When Zn12Ge5O21(SO3) (P1) is calculated with r²SCANh, the theoretical least direct gap is 2.84 eV, the theoretical band gap with spin-orbit coupling is 2.78 eV, the density is 4.77 g/cm³ and the energy above competing phases is 69 meV/atom.